Q: What does r2SCAN give for a neutral Ni vacancy in Y2IrNi in Fm-3m (32-atom cell, from the pure elements)?
A: The formation energy is 0.04 eV.